DFT results

When trigonal Eu2HIF2 [P-3m1, no. 164] is calculated with r²SCAN+rVV10, the calculated band gap is 1.33 eV.
We ran HSE06 on tetragonal TlCuS [P4/nmm] and found that its calculated band gap is 0.66 eV.